Computed values

Sr₆SnSiO₂ in P4/mmm, #123, m/n superlattice, m = 1, n = 1 by PBEsol0 => volume 26 Å³ per atom